Calculated properties

formula & space group & case & experiment & method & remark & electron band mass [m_0] \\
\hline
ZnAl$_6$SnN$_8$ & Pm & -4.5% [010] uniaxial strain & - & DFT (PBE) & - & 0.27 \\
ordered MoSe$_{0.5}$Te$_{1.5}$ & P$\bar{6}$m2 & - & - & DFT-LDA & - & 0.67 \\
Ba$_2$ZrPbO$_6$ & P4/mmm & - & - & DFT (PBE) & - & 0.20 \\
ordered Sn$_{0.75}$Si$_{0.25}$O$_2$ & Cmmm & - & - & BLYP & - & 0.21 \\
Ba$_2$AlNbO$_6$ & Fm$\bar{3}$m & - & - & PBE+D3(BJ) & doubtful & 1.03 \\
ScTeI & - & two-dimensional structure & - & PW91 & - & 0.84 \\
Se3As2S11 & P-1 & +1.6% uniaxial strain along [001] & - & PBE+D3 & doubtful & 0.58 \\
Mg$_2$ZrO$_4$ & Imma & - & - & DFT (PBE) & - & 1.17 \\
ordered Mg$_{0.25}$Cd$_{0.375}$Hg$_{0.375}$Se & P222 & - & - & vdW-DF-cx & - & 0.06 \\
MnI$_2$ & - & two-dimensional structure, uniaxial ε = -2% along the shortest lattice translation & - & DFT (PBE) & doubtful & 0.88 \\
SnSi4C5 & P3m1 & - & - & DFT (PBE) & - & 0.35 \\
zinc blende ZnS & F$\bar{4}$3m & -0.8% [001] uniaxial strain & unstrained ZnS (zincblende, F-43m): electron mass 0.34 m_e (average mass at zone centre) & SCAN & - & 0.19 \\